Computed values

With DFT (PBEsol), we obtain for a (010)-oriented Y4N2Te3 surface (space group C2/m) (8.1 Å thick film) an electron affinity of 3.12 eV.